Within DFT-PBEsol, PdAu (Cm) is found to have a mean Pd–neighbor distance (12 nearest neighbors) of 2.812 angstrom and a mean Au–neighbor distance (12 nearest neighbors) of 2.816 angstrom.

Within DFT-r2SCAN, the Nb-Ag-Pd compound Nb8Ag3Pd (C2/m) is found to have a mean Pd–neighbor distance (12 nearest neighbors) of 2.945 angstrom and a mean Ag–neighbor distance (12 nearest neighbors) of 2.952 angstrom.